Computed values

r2SCAN on HSE06 geometries predicts that the Ti_La defect in hexagonal lanthanum oxide [P-3m1] (charge +2, spin 1/2, about Cs symmetry, nucleus: O with 4 La at 2.37 to 2.44 Å, 2.96 Å from the atom with the most spin, mean of 2 alike) (remark: in a test radical the isotropic part was over 25% off the all-electron value) has an isotropic ¹⁷O hyperfine coupling a of -3.82 MHz and an axial ¹⁷O hyperfine coupling b (A∥ = a + 2b) of -5.00 MHz.

HSE06 gives Sc_Hf–C_O in monoclinic hafnium oxide (charge 0, spin 1/2, on the O site with 3 Hf at a mean 2.08 Å, about C1 symmetry, nucleus: O with 3 Hf at 2.04 to 2.11 Å, 2.73 Å from the atom with the most spin) an isotropic ¹⁷O hyperfine coupling a of -12.8 MHz, an axial ¹⁷O hyperfine coupling b (A∥ = a + 2b) of -6.20 MHz, a quadrupole coupling eQVzz/h of ¹⁷O of 1.07 MHz, a field-gradient asymmetry η of 0.63, a net spin on the atom (in its Voronoi cell) of 0.040 electrons and a net s spin on the atom (in its PAW sphere) of 0.002 electrons.